Computed values

KTlBeCl4 (#11)
functional: r2SCAN with spin–orbit coupling
VB spin splitting: 0.00 meV
valence-band spin-splitting coefficient α: 0.00 eV Å
magnitude of the conduction-band spin splitting: 0.00 meV
conduction-band spin-splitting constant α: 0.00 eV Å